{"formula": "RuO2", "sg": "P42/mnm", "case": "B trapped at a vacancy of O, B next to 4 O", "xc": "r2SCAN", "remark": "run without spin, though r2SCAN would give the crystal moments", "shortest B-O distance [Å]": 1.48, "distance of B from the nearest ideal O site (an occupied one) [Å]": 1.78, "distance of B from the nearest vacated O site [Å]": 2.8}